r²SCAN run on K₂PdS₂ [Cmc2₁, No. 36] finished: average volume per atom = 24.9 Å³/atom
rev-vdW-DF2 run on HfSn2Se6 [C2/m] finished: average volume per atom = 26.0 Å³/atom
rVV10 run on Zr₂TiS₂Se₄ [P3m1, No. 156] finished: average volume per atom = 23.9 Å³/atom
HSE run on TaCu₆Al₅ [Cmmm, No. 65], (001) biaxial strain, ε = +1.6% finished: average volume per atom = 13.8 Å³/atom